Computed values

- diniobium carbide [P-3m1]: HSEsol DOS within ~0.4 eV of EF 0.267 states/eV per atom
- V3Mo3Sn2 [R-3], 2 + 2 superlattice: r²SCAN DOS within ~0.4 eV of EF 0.546 states/eV per atom